Computed values

1. BaZnOSe (#63), at 300 kelvin: r2SCAN third- to second-order force ratio F3/F2 in percent at classical thermal displacements 22, percent of heat-carrying phonon scattering due to four-phonon processes 19, off-diagonal contribution to lattice thermal conductivity in percent 10